Relaxed structures from a DFT study of these cases:
- an O vacancy with added 2 H near the interface of amorphous La2O3 on amorphous SiO2
- an O vacancy near the interface of amorphous La2O3 on amorphous SiO2

They can include metastable forms and reference structures, such as a clean host or a free molecule. Learned potentials proposed many of the starting structures, and made any amorphous part.

A periodic cell (H2La36O123Si35, charge -2), relaxed in r2SCAN:
196
Lattice="11 0 0 0 11 0 0 0 26.0342" pbc="T T T"
Si 1.359 3.885 0.059
La 4.879 10.416 0.127
O 5.678 8.063 0.241
O 0.927 8.191 0.339
La 1.315 0.859 0.483
O 7.383 10.796 0.574
O 9.953 0.396 0.808
La 8.703 2.989 0.808
O 2.708 3.316 0.835
O 0.098 3.266 0.857
La 10.314 6.434 0.97
O 2.978 10.433 1.1
La 2.816 7.03 1.42
O 6.131 3.246 1.517
O 8.786 4.93 2.227
O 9.47 8.212 2.538
La 7.219 8.963 2.537
O 5.362 10.55 2.451
O 0.903 6.15 2.639
O 8.581 1.999 2.841
La 6.449 5.311 2.795
O 1.262 0.954 2.877
O 4.085 5.655 2.891
La 10.058 0.024 3.298
O 2.921 8.303 3.348
La 6.33 1.527 3.439
La 2.645 3.784 3.368
La 3.066 10.616 3.544
O 6.414 7.43 4.036
O 4.056 2.18 4.068
La 0.038 7.511 4.31
La 9.508 3.826 4.367
O 7.939 10.171 4.414
O 6.897 4.003 4.514
O 0.422 9.812 4.797
O 0.919 3.618 4.921
O 10.059 1.559 5.045
La 4.027 7.115 4.972
O 3.549 4.854 5.564
O 9.88 5.782 5.614
O 6.385 1.425 5.741
La 1.185 1.427 5.92
O 1.796 7.293 6.005
O 2.966 10.723 5.986
La 7.523 8.479 6.148
La 5.293 3.425 6.19
La 8.48 0.938 6.563
La 1.462 5.083 6.773
O 5.251 8.146 6.83
La 1.096 9.289 7.082
O 9.61 8.261 7.298
O 8.793 3.165 7.463
O 10.695 0.322 7.667
O 7.377 10.186 7.67
La 4.765 10.442 7.681
O 1.542 2.805 7.755
La 8.871 5.728 7.866
O 6.232 4.89 8.03
O 4.984 1.967 8.254
O 10.924 5.261 8.591
O 2.696 9.75 8.593
O 2.906 5.389 8.827
La 4.882 6.777 9.01
La 10.563 2.793 9.164
La 7.03 2.943 9.175
La 9.35 9.739 9.214
La 3.205 2.96 9.397
O 5.073 9.121 9.769
O 8.832 1.349 9.93
O 8.627 4.407 10.075
La 1.163 6.067 10.465
O 0.252 8.834 10.495
O 1.147 3.689 10.738
La 2.739 9.762 10.837
O 2.615 1.22 10.893
O 5.946 6.512 11.16
O 3.075 7.28 11.17
O 6.497 2.48 11.505
La 6.424 8.829 11.55
O 8.511 9.973 11.469
O 4.12 3.836 11.559
La 8.034 5.455 11.962
La 8.502 1.214 12.175
Si 5.384 3.228 12.404
O 4.923 10.562 12.382
La 2.008 2.584 12.567
O 10.7 6.292 12.648
La 10.242 8.784 12.609
La 4.238 6.137 12.787
O 10.971 1.503 12.957
O 1.545 9.708 13.097
O 8.836 3.474 13.209
O 6.003 4.48 13.199
O 1.933 5.031 13.29
O 4.641 2.102 13.372
O 8.179 7.631 13.369
Si 4.783 0.49 13.659
Si 0.563 5.659 13.862
O 5.663 7.785 13.884
O 9.501 10.731 14.043
O 3.381 0.208 14.445
Si 10.585 0.85 14.403
Si 2.055 10.261 14.501
O 6.126 0.374 14.614
Si 7.112 7.792 14.576
Si 9.42 3.565 14.693
O 10.696 4.59 14.743
O 0.934 6.894 14.932
O 0.91 0.235 15.169
O 9.93 2.112 15.253
O 3.499 6.441 15.43
O 2.462 8.989 15.449
O 7.368 9.168 15.43
O 8.239 4.112 15.697
O 7.38 6.625 15.696
Si 2.197 7.439 15.762
Si 6.714 10.553 15.885
O 5.589 4.781 16.11
Si 7.19 5.165 16.314
Si 4.204 5.458 16.559
O 7.79 0.434 16.731
O 3.089 4.336 16.928
O 5.444 10.268 16.869
O 2.074 7.363 17.388
O 1.001 2.857 17.734
O 4.471 6.413 17.846
O 7.436 5.176 17.939
Si 8.182 1.269 18.052
O 9.76 1.595 18.128
O 7.281 2.601 18.15
Si 2.395 3.545 18.152
Si 3.339 7.44 18.41
Si 5.203 9.904 18.41
O 3.947 8.912 18.543
O 3.439 2.401 18.606
Si 10.768 2.669 18.792
Si 6.991 3.98 18.945
H 10.085 3.945 19.004
O 6.563 9.227 19.023
O 4.843 0.248 19.244
H 5.553 4.078 19.207
O 7.863 0.448 19.404
O 1.977 4.544 19.376
Si 3.77 1.323 19.761
O 2.882 6.943 19.853
Si 7.607 9.991 20.009
O 2.428 0.553 20.229
O 0.364 2.18 20.236
O 9.05 9.275 20.227
O 7.76 3.993 20.385
Si 2.501 5.538 20.54
O 4.397 2.169 20.995
Si 1.119 1.018 21.083
O 3.818 4.825 21.129
O 0.292 8.207 21.211
O 0.074 10.805 21.189
Si 10.247 9.434 21.332
O 6.812 10.155 21.398
O 1.455 5.938 21.721
Si 4.413 3.529 21.869
Si 7.502 3.779 21.972
O 2.823 8.103 22.236
O 5.914 3.872 22.294
Si 1.304 7.486 22.26
O 1.682 1.548 22.505
O 8.022 2.316 22.465
O 8.201 4.954 22.804
O 9.517 9.438 22.759
Si 6.274 10.101 22.89
O 4.721 9.692 23.05
O 3.56 3.302 23.221
Si 3.841 8.379 23.447
O 6.348 0.56 23.579
O 7.139 9.033 23.735
Si 2.482 2.173 23.781
O 4.875 7.194 23.787
O 0.797 7.755 23.762
Si 7.553 1.635 23.88
O 8.959 7.126 23.933
Si 8.723 8.702 23.936
Si 8.309 5.667 24.26
O 8.779 0.811 24.557
O 1.381 2.996 24.655
O 0.932 10.331 24.72
O 3.369 1.294 24.797
O 3.019 8.676 24.82
O 6.999 2.726 24.892
O 6.843 5.945 24.928
Si 1.312 8.822 24.958
O 9.203 4.924 25.325
Si 5.497 6.805 25.27
O 9.157 9.277 25.375
La 4.859 3.461 25.753
O 1.37 5.462 25.942
Si 8.816 10.806 25.886
O 4.52 5.741 25.976

A periodic cell (H2La36O123Si35), relaxed in r2SCAN:
196
Lattice="11 0 0 0 11 0 0 0 26.0342" pbc="T T T"
Si 1.367 3.88 0.069
La 4.894 10.432 0.059
O 5.743 8.077 0.25
O 0.954 8.186 0.333
La 1.328 0.842 0.455
O 7.394 10.844 0.574
O 9.958 0.437 0.801
La 8.703 2.969 0.773
O 2.733 3.341 0.838
O 0.117 3.264 0.894
La 10.32 6.434 0.894
O 3.005 10.419 1.082
La 2.806 7.021 1.388
O 6.11 3.269 1.54
O 8.782 4.973 2.186
O 5.373 10.55 2.431
La 7.246 8.977 2.457
O 0.898 6.087 2.587
O 9.518 8.295 2.567
La 6.465 5.313 2.799
O 1.286 0.912 2.909
O 8.593 2.032 2.852
O 4.103 5.718 2.927
La 10.048 0.036 3.281
La 2.708 3.816 3.322
La 6.341 1.522 3.427
O 2.706 8.282 3.395
La 3.121 10.607 3.481
O 6.393 7.49 4.026
O 4.054 2.195 4.087
La 9.631 3.9 4.211
La 0.197 7.57 4.212
O 7.899 10.276 4.346
O 6.963 4.036 4.559
O 0.989 3.64 4.876
O 0.324 9.841 4.912
O 10.106 1.643 5.034
La 4.008 7.14 4.963
O 3.567 4.912 5.601
O 10.014 5.786 5.625
O 6.282 1.397 5.772
La 1.22 1.491 5.804
O 2.999 10.68 5.968
O 1.809 7.348 6.095
La 7.399 8.551 6.068
La 5.314 3.469 6.186
La 8.446 1.007 6.467
La 1.426 5.113 6.766
O 5.243 8.184 6.852
La 1.298 9.423 7.067
O 8.719 3.106 7.566
O 7.363 10.306 7.649
O 10.576 0.17 7.716
O 1.48 2.778 7.737
La 4.841 10.576 7.674
La 8.793 5.612 7.757
O 8.872 7.933 7.775
O 6.255 4.962 8.053
O 4.986 2.034 8.298
O 10.899 5.239 8.607
O 2.762 10.02 8.667
O 2.889 5.405 8.854
La 4.822 6.799 9.03
La 10.543 2.815 9.196
La 9.29 9.82 9.16
La 6.993 2.974 9.258
La 3.141 2.949 9.404
O 5.143 9.148 9.781
O 8.837 1.368 10.037
O 8.56 4.534 10.126
La 1.155 6.094 10.449
O 0.114 8.573 10.503
O 1.116 3.693 10.753
La 2.823 9.842 10.883
O 2.604 1.248 10.96
O 6.116 6.591 11.097
O 3.177 7.301 11.122
O 8.473 9.836 11.411
O 4.128 3.844 11.543
O 6.486 2.443 11.572
La 6.339 8.876 11.664
La 8.015 5.369 12.117
La 8.474 1.159 12.23
Si 5.353 3.213 12.424
O 4.82 10.577 12.422
La 1.96 2.623 12.609
La 10.257 8.767 12.645
O 10.64 6.283 12.667
La 4.224 6.134 12.789
O 10.976 1.458 12.996
O 1.525 9.708 13.073
O 8.817 3.388 13.24
O 5.98 4.481 13.198
O 1.933 5.105 13.212
O 8.149 7.614 13.339
O 4.587 2.119 13.406
Si 4.707 0.508 13.71
Si 0.555 5.654 13.852
O 5.643 7.757 13.883
O 9.465 10.698 14.019
Si 10.563 0.795 14.428
O 3.297 0.237 14.475
Si 2.025 10.215 14.506
O 6.053 0.345 14.636
Si 7.102 7.773 14.576
Si 9.436 3.514 14.716
O 10.752 4.492 14.675
O 0.924 6.851 14.955
O 0.84 0.114 15.211
O 9.912 2.055 15.281
O 3.483 6.34 15.447
O 2.502 8.914 15.369
O 7.366 9.171 15.373
O 8.277 4.142 15.684
O 7.372 6.608 15.678
Si 2.216 7.384 15.772
Si 6.665 10.514 15.898
O 5.615 4.753 16.137
Si 7.201 5.157 16.343
Si 4.221 5.4 16.612
O 7.707 0.429 16.73
O 5.42 10.127 16.867
O 3.149 4.259 17.028
O 2.111 7.388 17.392
O 1.093 2.688 17.614
O 9.959 1.139 17.932
O 7.491 5.2 17.947
O 4.492 6.403 17.855
Si 8.356 1.159 18.016
H 1.244 0.191 18.131
O 7.807 2.662 18.16
Si 2.384 3.457 18.211
Si 0.465 1.402 18.406
Si 3.358 7.412 18.447
Si 5.257 9.842 18.443
O 3.998 8.865 18.665
O 3.401 2.333 18.787
Si 8.203 4.065 18.874
H 9.657 4.261 18.905
O 6.649 9.197 19.017
O 4.973 0.241 19.21
O 7.951 0.421 19.392
O 1.857 4.467 19.375
O 2.837 6.85 19.843
Si 3.915 1.25 19.872
O 0.577 1.766 20.012
Si 7.688 9.967 20.007
O 9.134 9.256 20.235
O 7.653 4.068 20.402
O 2.708 0.357 20.48
Si 2.477 5.432 20.518
O 3.831 4.696 20.999
Si 1.289 0.817 21.135
O 4.603 2.112 21.063
O 0.28 8.018 21.232
O 0.272 10.593 21.317
Si 10.312 9.306 21.368
O 6.885 10.132 21.394
O 1.525 5.821 21.782
Si 4.462 3.507 21.87
Si 7.479 3.832 21.983
O 2.853 8.029 22.237
Si 1.346 7.377 22.278
O 5.909 3.96 22.384
O 1.671 1.56 22.519
O 7.989 2.357 22.462
O 8.218 4.993 22.814
O 9.548 9.339 22.777
Si 6.311 10.072 22.871
O 4.756 9.654 23.021
O 3.558 3.308 23.202
Si 3.877 8.344 23.431
O 6.367 0.531 23.571
O 7.16 9.011 23.747
Si 2.494 2.18 23.778
O 4.917 7.174 23.811
O 0.842 7.709 23.777
Si 7.548 1.636 23.859
Si 8.737 8.68 23.979
O 8.979 7.108 24.102
Si 8.314 5.635 24.295
O 8.794 0.83 24.537
O 1.391 2.978 24.679
O 0.958 10.313 24.722
O 3.388 1.302 24.798
O 3.057 8.669 24.808
O 6.987 2.693 24.909
Si 1.348 8.803 24.941
O 6.847 5.882 24.986
O 9.221 4.853 25.326
Si 5.53 6.806 25.297
O 9.165 9.305 25.402
La 4.88 3.498 25.715
O 1.368 5.457 25.926
Si 8.825 10.839 25.872
O 4.53 5.775 26.027

A periodic cell (H2La36O123Si35), relaxed in r2SCAN:
196
Lattice="11 0 0 0 11 0 0 0 26.0342" pbc="T T T"
Si 1.355 3.87 0.067
La 4.883 10.42 0.067
O 5.713 8.069 0.251
O 0.926 8.172 0.324
La 1.323 0.835 0.473
O 7.395 10.806 0.579
O 9.961 0.399 0.815
La 8.698 2.968 0.767
O 2.72 3.329 0.839
O 0.103 3.265 0.897
La 10.312 6.425 0.893
O 2.995 10.4 1.093
La 2.798 7.017 1.377
O 6.106 3.255 1.543
O 8.771 4.966 2.177
O 5.369 10.543 2.438
La 7.242 8.966 2.463
O 0.892 6.079 2.581
O 9.513 8.288 2.574
O 8.594 2.025 2.842
La 6.461 5.301 2.801
O 1.287 0.91 2.925
O 4.1 5.716 2.916
La 10.044 0.025 3.288
La 2.713 3.81 3.323
La 6.344 1.513 3.432
O 2.7 8.271 3.391
La 3.121 10.597 3.486
O 6.394 7.476 4.032
O 4.062 2.193 4.087
La 9.636 3.894 4.203
La 0.202 7.563 4.211
O 7.898 10.269 4.35
O 6.969 4.022 4.559
O 0.992 3.634 4.875
O 0.325 9.834 4.919
O 10.102 1.642 5.034
La 4.013 7.136 4.957
O 3.577 4.908 5.594
O 10.017 5.78 5.62
O 6.283 1.387 5.779
La 1.219 1.484 5.802
O 3.004 10.674 5.968
O 1.816 7.343 6.094
La 7.411 8.542 6.073
La 5.323 3.465 6.189
La 8.449 1.005 6.473
La 1.437 5.106 6.762
O 5.253 8.181 6.852
La 1.311 9.416 7.072
O 8.729 3.102 7.571
O 10.591 0.177 7.718
O 1.496 2.774 7.731
O 7.378 10.298 7.651
La 4.857 10.576 7.669
La 8.805 5.607 7.757
O 8.888 7.929 7.781
O 6.268 4.96 8.052
O 5.004 2.03 8.3
O 10.912 5.233 8.602
O 2.783 10.009 8.665
O 2.905 5.403 8.846
La 4.839 6.803 9.026
La 10.558 2.804 9.193
La 9.31 9.818 9.163
La 7.008 2.973 9.267
La 3.158 2.949 9.398
O 5.166 9.151 9.784
O 8.852 1.366 10.041
O 8.574 4.535 10.128
La 1.172 6.091 10.438
O 0.14 8.579 10.503
O 1.136 3.686 10.743
La 2.856 9.842 10.882
O 2.627 1.246 10.955
O 6.141 6.597 11.094
O 3.199 7.298 11.109
O 8.507 9.835 11.416
O 4.152 3.841 11.537
O 6.506 2.431 11.575
La 6.37 8.879 11.665
La 8.044 5.378 12.116
La 8.496 1.156 12.24
Si 5.376 3.211 12.42
O 4.862 10.584 12.421
La 1.98 2.618 12.601
O 10.639 6.27 12.635
La 10.295 8.773 12.649
La 4.25 6.134 12.772
O 10.99 1.466 12.993
O 1.573 9.719 13.075
O 8.829 3.389 13.244
O 6.006 4.483 13.185
O 1.939 5.103 13.189
O 4.608 2.124 13.408
O 8.183 7.638 13.351
Si 4.757 0.514 13.711
Si 0.558 5.652 13.823
O 5.676 7.747 13.883
O 9.505 10.696 14.032
Si 10.597 0.804 14.435
O 3.364 0.218 14.496
Si 2.066 10.229 14.511
O 6.13 0.372 14.61
Si 7.13 7.782 14.584
Si 9.453 3.513 14.718
O 10.759 4.506 14.669
O 0.921 6.874 14.9
O 0.891 0.145 15.2
O 9.946 2.063 15.286
O 3.49 6.372 15.389
O 2.499 8.925 15.393
O 7.361 9.171 15.406
O 8.292 4.125 15.696
O 7.421 6.608 15.677
Si 2.204 7.386 15.74
Si 6.718 10.555 15.898
O 5.62 4.771 16.078
Si 7.216 5.156 16.322
Si 4.219 5.415 16.541
O 7.809 0.428 16.721
O 3.122 4.281 16.913
O 5.45 10.271 16.871
O 2.081 7.322 17.358
O 1.008 2.836 17.723
O 4.481 6.395 17.806
O 7.443 5.167 17.94
Si 8.199 1.25 18.059
O 9.779 1.557 18.141
O 7.314 2.595 18.139
Si 2.407 3.513 18.148
Si 3.348 7.414 18.386
Si 5.201 9.885 18.412
O 3.944 8.891 18.501
O 3.438 2.367 18.621
Si 10.783 2.646 18.793
Si 6.992 3.963 18.94
H 10.087 3.917 18.995
O 6.56 9.201 19.015
H 5.549 4.048 19.175
O 4.84 0.218 19.259
O 1.99 4.536 19.35
O 7.849 0.424 19.398
Si 3.766 1.292 19.78
O 2.905 6.921 19.834
Si 7.606 9.964 20.003
O 0.389 2.174 20.236
O 9.051 9.257 20.227
O 2.428 0.518 20.252
O 7.738 3.988 20.389
Si 2.507 5.521 20.523
O 4.392 2.14 21.015
Si 1.118 1.002 21.092
O 3.812 4.797 21.129
O 0.318 8.213 21.195
O 0.052 10.808 21.203
Si 10.251 9.421 21.327
O 6.81 10.121 21.395
O 1.459 5.93 21.699
Si 4.402 3.507 21.877
Si 7.486 3.779 21.974
Si 1.32 7.475 22.239
O 2.848 8.074 22.236
O 5.901 3.851 22.319
O 1.678 1.525 22.521
O 8.024 2.325 22.476
O 8.175 4.969 22.8
O 9.53 9.392 22.762
Si 6.289 10.073 22.89
O 4.735 9.673 23.088
O 3.549 3.289 23.239
Si 3.857 8.348 23.451
O 6.369 0.532 23.584
O 0.807 7.749 23.745
O 7.152 9.006 23.742
Si 2.478 2.152 23.789
O 4.896 7.171 23.808
Si 7.557 1.625 23.875
Si 8.735 8.681 23.948
O 8.975 7.105 24.017
Si 8.306 5.64 24.267
O 8.796 0.824 24.566
O 1.371 2.95 24.687
O 0.948 10.321 24.734
O 3.373 1.278 24.814
O 3.027 8.647 24.826
O 6.989 2.697 24.906
Si 1.32 8.806 24.941
O 6.85 5.907 24.973
O 9.214 4.867 25.305
Si 5.519 6.801 25.291
O 9.165 9.28 25.385
La 4.868 3.477 25.724
O 1.363 5.446 25.916
Si 8.829 10.809 25.882
O 4.53 5.755 26.017

A periodic cell (H2La36O123Si35), relaxed in r2SCAN:
196
Lattice="11 0 0 0 11 0 0 0 26.0342" pbc="T T T"
Si 1.352 3.875 0.063
La 4.88 10.425 0.064
O 5.709 8.075 0.248
O 0.923 8.178 0.322
La 1.32 0.841 0.469
O 7.392 10.809 0.576
O 9.958 0.403 0.812
La 8.695 2.974 0.763
O 2.717 3.334 0.835
O 0.1 3.271 0.893
La 10.309 6.43 0.89
O 2.991 10.407 1.09
La 2.796 7.021 1.374
O 6.104 3.26 1.538
O 8.768 4.972 2.173
O 5.366 10.548 2.435
La 7.239 8.971 2.459
O 0.889 6.083 2.578
O 9.51 8.292 2.57
O 8.592 2.03 2.838
La 6.457 5.306 2.798
O 1.285 0.917 2.922
O 4.096 5.72 2.912
La 10.041 0.032 3.286
La 2.709 3.813 3.32
La 6.343 1.517 3.429
O 2.697 8.276 3.388
La 3.117 10.603 3.484
O 6.39 7.481 4.028
O 4.061 2.199 4.083
La 9.633 3.9 4.199
La 0.199 7.569 4.208
O 7.894 10.275 4.345
O 6.967 4.027 4.556
O 0.99 3.639 4.873
O 0.323 9.839 4.915
O 10.097 1.648 5.031
La 4.01 7.141 4.954
O 3.574 4.913 5.591
O 10.014 5.785 5.617
O 6.278 1.391 5.777
La 1.214 1.49 5.803
O 3 10.682 5.965
O 1.813 7.349 6.091
La 7.407 8.55 6.069
La 5.32 3.471 6.186
La 8.446 1.012 6.473
La 1.433 5.112 6.759
O 5.249 8.188 6.848
La 1.308 9.421 7.069
O 8.725 3.109 7.569
O 7.374 10.305 7.648
O 10.587 0.18 7.713
O 1.491 2.781 7.731
La 4.853 10.584 7.666
La 8.801 5.614 7.753
O 8.883 7.936 7.776
O 6.264 4.968 8.048
O 5 2.038 8.296
O 10.909 5.242 8.6
O 2.779 10.019 8.662
O 2.901 5.411 8.843
La 4.836 6.81 9.023
La 10.553 2.816 9.194
La 9.307 9.824 9.159
La 7.004 2.98 9.264
La 3.154 2.958 9.396
O 5.163 9.159 9.782
O 8.848 1.373 10.038
O 8.572 4.541 10.125
La 1.168 6.1 10.435
O 0.134 8.582 10.499
O 1.133 3.695 10.742
La 2.856 9.852 10.879
O 2.626 1.254 10.953
O 6.138 6.604 11.091
O 3.196 7.306 11.106
O 8.504 9.843 11.413
O 4.149 3.849 11.535
O 6.503 2.441 11.572
La 6.368 8.886 11.662
La 8.041 5.385 12.113
La 8.493 1.163 12.237
Si 5.373 3.22 12.418
O 4.862 10.594 12.418
La 1.977 2.627 12.6
O 10.636 6.277 12.632
La 10.292 8.78 12.646
La 4.246 6.142 12.77
O 10.987 1.474 12.989
O 1.571 9.727 13.071
O 8.826 3.397 13.241
O 6.003 4.492 13.183
O 1.936 5.11 13.19
O 8.181 7.645 13.349
O 4.606 2.133 13.406
Si 4.755 0.523 13.708
Si 0.554 5.66 13.821
O 5.673 7.755 13.88
O 9.502 10.704 14.029
Si 10.594 0.812 14.431
O 3.361 0.226 14.491
Si 2.064 10.237 14.507
O 6.128 0.38 14.607
Si 7.127 7.789 14.582
Si 9.449 3.52 14.716
O 10.754 4.516 14.669
O 0.917 6.883 14.897
O 0.889 0.154 15.196
O 9.943 2.071 15.282
O 3.486 6.381 15.386
O 2.496 8.934 15.389
O 7.357 9.178 15.405
O 8.286 4.13 15.694
O 7.417 6.614 15.674
Si 2.2 7.395 15.737
Si 6.714 10.562 15.896
O 5.615 4.778 16.075
Si 7.211 5.162 16.319
Si 4.215 5.424 16.538
O 7.804 0.434 16.721
O 3.116 4.291 16.909
O 5.443 10.279 16.866
O 2.077 7.332 17.355
O 1.001 2.848 17.721
O 4.477 6.403 17.803
O 7.438 5.171 17.937
Si 8.19 1.261 18.058
O 9.768 1.579 18.138
O 7.295 2.599 18.138
Si 2.403 3.521 18.144
Si 3.343 7.422 18.383
Si 5.197 9.894 18.408
O 3.941 8.899 18.5
O 3.434 2.372 18.61
Si 10.776 2.661 18.792
Si 6.983 3.97 18.938
H 10.087 3.935 18.998
O 6.559 9.211 19.007
H 5.541 4.064 19.176
O 4.836 0.226 19.255
O 7.849 0.433 19.399
O 1.991 4.54 19.35
Si 3.761 1.3 19.773
O 2.9 6.929 19.831
Si 7.603 9.971 19.999
O 2.422 0.527 20.245
O 0.383 2.182 20.234
O 9.047 9.263 20.223
O 7.733 3.991 20.385
Si 2.506 5.528 20.522
O 4.385 2.152 21.007
Si 1.113 1.01 21.087
O 3.812 4.81 21.131
O 0.314 8.219 21.193
O 0.048 10.815 21.197
Si 10.247 9.428 21.323
O 6.804 10.123 21.39
O 1.455 5.936 21.697
Si 4.398 3.515 21.874
Si 7.483 3.783 21.971
Si 1.316 7.482 22.237
O 2.845 8.08 22.234
O 5.898 3.853 22.317
O 1.674 1.531 22.516
O 8.022 2.329 22.473
O 8.172 4.973 22.796
O 9.527 9.402 22.758
Si 6.285 10.077 22.886
O 4.732 9.678 23.086
O 3.545 3.295 23.235
Si 3.853 8.354 23.449
O 6.367 0.537 23.578
O 0.804 7.755 23.743
O 7.15 9.012 23.739
Si 2.474 2.157 23.784
O 4.891 7.176 23.806
Si 7.555 1.629 23.872
Si 8.732 8.687 23.943
O 8.973 7.111 24.006
Si 8.305 5.647 24.261
O 8.793 0.827 24.563
O 1.367 2.955 24.683
O 0.945 10.327 24.732
O 3.369 1.284 24.809
O 3.024 8.652 24.823
O 6.986 2.701 24.903
Si 1.317 8.811 24.938
O 6.85 5.915 24.968
O 9.211 4.874 25.3
Si 5.516 6.806 25.288
O 9.163 9.283 25.381
La 4.865 3.48 25.72
O 1.361 5.451 25.912
Si 8.826 10.812 25.878
O 4.53 5.759 26.015

A periodic cell (H2La36O123Si35, charge +2), relaxed in r2SCAN:
196
Lattice="11 0 0 0 11 0 0 0 26.0342" pbc="T T T"
Si 1.368 3.89 0.075
La 4.906 10.431 0.074
O 5.742 8.092 0.238
O 0.964 8.217 0.319
La 1.334 0.846 0.49
O 7.408 10.811 0.581
O 9.977 0.4 0.805
La 8.725 2.994 0.752
O 2.734 3.333 0.831
O 0.122 3.273 0.902
La 10.333 6.463 0.877
O 3.015 10.426 1.108
La 2.822 7.04 1.387
O 6.128 3.261 1.545
O 8.789 4.988 2.164
O 5.386 10.555 2.438
La 7.252 8.973 2.456
O 0.909 6.115 2.569
O 9.535 8.329 2.572
O 8.623 2.03 2.824
La 6.478 5.317 2.794
O 1.297 0.905 2.94
O 4.111 5.718 2.921
La 10.048 0.027 3.279
La 2.726 3.812 3.328
La 6.369 1.528 3.414
O 2.748 8.299 3.4
La 3.151 10.62 3.493
O 6.419 7.475 4.025
O 4.061 2.16 4.079
La 9.636 3.909 4.196
La 0.199 7.565 4.202
O 7.918 10.283 4.35
O 6.972 4.005 4.541
O 0.982 3.648 4.854
O 0.338 9.855 4.948
O 10.081 1.646 5.031
La 4.036 7.131 4.956
O 3.576 4.896 5.592
O 10.008 5.802 5.614
O 6.28 1.371 5.773
La 1.216 1.483 5.792
O 1.811 7.345 6.053
La 7.462 8.535 6.053
O 2.973 10.724 6.091
La 5.336 3.486 6.193
La 8.439 1.018 6.466
La 1.415 5.118 6.74
O 5.314 8.197 6.829
La 1.309 9.371 7.086
O 8.716 3.115 7.571
O 7.379 10.306 7.64
O 10.633 0.225 7.744
O 1.509 2.795 7.702
La 4.9 10.56 7.672
La 8.791 5.628 7.773
O 8.951 7.962 7.787
O 6.223 4.963 8.046
O 5.011 2.018 8.289
O 10.895 5.234 8.591
O 2.937 9.394 8.628
O 2.876 5.443 8.845
La 4.761 6.891 9.013
La 10.574 2.776 9.148
La 9.306 9.853 9.183
La 3.178 2.998 9.344
La 6.997 2.997 9.268
O 5.202 9.233 9.784
O 8.861 1.365 10.028
O 8.531 4.58 10.133
La 1.154 6.079 10.425
O 0.202 8.73 10.543
O 1.135 3.7 10.705
O 2.53 1.197 10.784
La 2.684 9.793 10.899
O 6.085 6.646 11.118
O 3.165 7.317 11.148
O 8.466 9.832 11.426
O 4.136 3.812 11.518
O 6.491 2.402 11.571
La 6.315 8.902 11.723
La 8.011 5.392 12.125
La 8.496 1.173 12.221
Si 5.357 3.184 12.409
La 1.974 2.59 12.515
O 4.677 10.517 12.452
O 10.615 6.28 12.622
La 10.25 8.788 12.677
La 4.228 6.118 12.775
O 0.008 1.459 13.021
O 1.503 9.76 13.116
O 5.979 4.457 13.181
O 1.894 5.061 13.197
O 8.825 3.386 13.251
O 4.57 2.092 13.377
O 8.149 7.649 13.373
Si 4.657 0.487 13.714
Si 0.524 5.653 13.816
O 5.647 7.728 13.931
O 9.458 10.724 14.041
Si 10.572 0.806 14.447
O 3.268 0.286 14.541
O 6.031 0.294 14.597
Si 7.107 7.766 14.617
Si 2.012 10.248 14.552
Si 9.429 3.518 14.731
O 10.693 4.56 14.707
O 0.907 6.896 14.871
O 0.815 0.115 15.282
O 9.962 2.078 15.311
O 3.452 6.357 15.395
O 2.504 8.937 15.387
O 7.34 9.154 15.455
O 8.232 4.059 15.712
O 7.416 6.574 15.688
Si 2.182 7.401 15.721
Si 6.629 10.519 15.897
O 5.581 4.768 16.12
Si 7.192 5.126 16.332
Si 4.212 5.476 16.571
O 7.665 0.492 16.705
O 5.377 10.193 16.886
O 3.093 4.395 17.077
O 2.056 7.363 17.342
O 0.997 2.837 17.642
O 4.499 6.507 17.785
O 7.446 5.122 17.947
Si 7.986 1.325 18.042
O 9.508 1.961 18.067
O 6.984 2.561 18.236
Si 2.385 3.512 18.199
Si 0.047 1.766 18.372
Si 3.302 7.434 18.389
Si 5.176 9.849 18.443
O 3.369 2.32 18.631
O 3.891 8.901 18.649
Si 6.911 4.005 18.993
O 6.558 9.203 19.027
O 4.874 0.226 19.256
O 7.958 0.398 19.349
H 5.502 4.253 19.305
O 1.823 4.33 19.527
Si 3.807 1.281 19.793
O 2.78 6.798 19.755
Si 7.626 9.963 19.99
O 0.398 2.115 20.124
H 0.761 3.041 20.191
O 9.057 9.225 20.216
O 2.463 0.485 20.277
O 7.763 3.96 20.38
Si 2.436 5.468 20.567
O 4.397 2.153 21.012
O 3.783 4.785 21.11
O 0.03 10.812 21.129
Si 1.184 0.894 21.161
O 0.349 8.22 21.195
Si 10.245 9.386 21.319
O 6.859 10.199 21.381
O 1.411 5.901 21.743
Si 4.414 3.523 21.88
Si 7.502 3.774 21.973
O 2.868 8.014 22.214
O 5.91 3.88 22.294
Si 1.324 7.465 22.261
O 1.652 1.591 22.508
O 8.013 2.31 22.468
O 8.203 4.956 22.793
O 9.557 9.418 22.759
Si 6.299 10.088 22.864
O 4.748 9.656 22.99
O 3.551 3.304 23.228
Si 3.882 8.344 23.421
O 6.352 0.532 23.594
O 7.167 9.016 23.703
Si 2.487 2.185 23.813
O 4.918 7.175 23.805
O 0.818 7.775 23.753
Si 7.552 1.62 23.878
Si 8.744 8.691 23.935
O 8.991 7.116 23.966
Si 8.332 5.653 24.252
O 8.795 0.818 24.555
O 1.371 2.981 24.679
O 0.975 10.358 24.698
O 3.372 1.28 24.796
O 3.054 8.685 24.786
O 6.997 2.709 24.898
Si 1.351 8.845 24.933
O 6.878 5.921 24.961
O 9.249 4.893 25.292
Si 5.548 6.816 25.288
O 9.17 9.279 25.375
La 4.892 3.5 25.743
O 1.381 5.465 25.921
Si 8.838 10.811 25.878
O 4.566 5.775 26.03
